DFT results

Within r²SCAN+rVV10 on rescaled rev-vdW-DF2 geometries, Si-terminated hexagonal MoSi2(10-11) slab with O in a subsurface interstitial position (least strongly bound atom of the O adlayer (5.6 nm⁻², 4 per cell), lowest-energy site at a depth of 2.15 to 4.3 Å, other adatoms remaining on the surface) (remark: the same calculation in rev-vdW-DF2 missed its lab check on pure metals) is found to have an energy with respect to surface-adsorbed O of 3.58 eV.